Computed values

compound & space group & system & functional & remark & result \\
\hline
N on O's site in amorphous InGaZnO4 (cooled at 3 K/ps) & - & at an O site originally bonded to Ga at 1.85 Å, Zn at 1.96 Å, In at 2.16 Å, In at 2.38 Å, Fermi level at the conduction band minimum, against ½N2 and ½O2 & DFT-r2SCAN & a learned potential made the glass; not checked against measurements, and a related check on crystals missed; a single hole may be bound too weakly; one site in one model & E_form, charge state 0 4.70 eV \\
BaF₂(111) slab & - & reaction Ba* + F* + HI(g) → BaI* + HF(g) at a top Ba atom (originally bonded to 7 F), 1.48 nm² supercell & RPBE//r2SCAN+rVV10 & not checked against measurements & reaction energy of ligand uptake -0.11 eV \\
layer of CH₃ adsorbed on the nitrogen-terminated (101̄1) face of epsilon-TaN & - & supercell area of 1.12 nm² & r2SCAN+rVV10//rev-vdW-DF2 & not checked against measurements & average binding energy per adsorbate at 0.9 per nm², with negative meaning bound -2.74 eV; average binding energy per adsorbate at 3.6 per nm², with negative meaning bound -2.77 eV; average binding energy per adsorbate at 5.4 per nm², with negative meaning bound -2.60 eV; average binding energy per adsorbate at 7.1 per nm², with negative meaning bound -2.49 eV; average binding energy per adsorbate at 8.9 per nm², with negative meaning bound -2.22 eV; average binding energy per adsorbate at 10.7 per nm², with negative meaning bound -2.01 eV \\
NiAl & Pm-3m & (3 3 -1) surface, unreconstructed, vicinal to (110), second lowest-energy edge termination in PBEsol at midway chemical potentials, whose least coordinated atom is Ni with 7 neighbours, with 0.5 fewer Al atoms per period than the crystal and its terraces would have & LDA on rescaled PBEsol geometries & not checked against measurements & specific surface energy (chemical potentials midway between the pure elements' limits) 2.28 J/m² \\